First-principles data

1. Li₂MgZnN₂ (No. 160), neutral Mg vacancy (VMg), 24-atom cell: HSE06 theoretical widest gap near the Fermi level 2.540 eV, theoretical gap between filled and empty levels 0.000 eV
2. Na₂LaSbS₄ (No. 10): PBEsol (remark: doubtful) mean electron mass 0.38 m_e
3. Ta₃WAs₄ (No. 9): vdW-DF2 (remark: doubtful: it includes the strain energy of another functional's geometry) energy of mixing from WAs and TaAs in the Pnma structure -13.79 meV/atom
4. Rh5NiIn6 (P2/m), (001) surface, 6.8 Å film: vdW-DF3-opt1 (remark: doubtful: the k-mesh, or the interpolation on it, may be too coarse) work function 4.9 eV
5. MoPt₃ (No. 194): revTPSS (remark: doubtful: it includes the strain energy of another functional's geometry) energy of formation -0.2 eV/atom
6. Li₂PbGeCl₆ (No. 146), neutral antisite Ge on the Cl sublattice (GeCl) (site 2 of 2), 40-atom cell, from the pure elements: PBEsol defect formation energy 4.3 eV
7. MnCoSn₄ (No. 97): HSE06 theoretical band gap 0.0 eV
8. Ga₄Al₃P₄As₃ (No. 160), Pb at the Al position (PbAl) (site 3 of 3), 1 in 9: r2SCAN (remark: doubtful: the k-mesh, or the interpolation on it, may be too coarse) net spin moment of the cell 0.249 μB, largest spin moment on one atom 0.031 μB
9. Sr₂Zn₄Ga₃Ge (No. 21), neutral antisite Zn on the Ga sublattice (ZnGa) (5-fold site), 30-atom cell: r2SCAN mean outward shift of the defect site's first shell of neighbours 0.011 Å, largest shift of a host atom 0.030 Å
10. IrPd2Sn4, (10-11) film, about 11 Å thick (on the ordered crystal's own axes): r2SCAN density of states within about 0.2 eV of the Fermi level 0.497 states/eV per atom
11. (0 1 0) Cr₅Fe₃ surface (No. 65), 3.9 Å film: PBEsol (remark: doubtful: the cells may be in different spin or electronic states, so their differences needn't come from the stated change) net moment 0.9 μB/atom
12. In₂Ga₂SeTe₃ (No. 156), Cd at the In position (CdIn) (site 1 of 2), 1 in 8: vdW-DF-C09 (remark: doubtful: it includes the strain energy of another functional's geometry) substitution energy 0.6 eV
13. GeO2 (C2/m), (001) surface, 19.6 Å film: PBEsol ionization energy 8.3 eV
14. ScZrTe (No. 129): PBEsol energy of formation -0.8 eV/atom
15. SmCuPb (No. 36): MACE-MPA-0 (machine-learned potential) volume 24 Å³/atom
16. Chevrel-phase NaMo₆Se₈, neutral Mo vacancy (VMo), 30-atom cell, from the pure elements: PET-OMAD-S (machine-learned potential) defect formation energy 2.6 eV